rev-vdW-DF2 predicts that the reaction cyclo[C(CH(CH3)2)CHCHC(CH3)(O)CHCH]* → cymene* + O* on Ru(10-15) (cymene: p-cymene) has a dTS(C-O), breaking bond of 1.76 angstrom, a magnitude of the TS imaginary frequency with the slab atoms held fixed of 289 cm⁻¹, a Bader charge on the adsorbate in the transition state (net) of -0.88 e and a ΔE_ZPE‡ for the forward reaction of 0.00 eV.